Computed values

crystal, symmetry, functional, result
AuZr6N4, Cmcm, r2SCAN, mean Bader charge on gold atoms -2.27 e; mean Bader charge on zirconium atoms 1.69 e; mean Bader charge on nitrogen atoms -1.97 e
PbPtCrO6, P-31c, r2SCAN, formation energy -1.22 eV/atom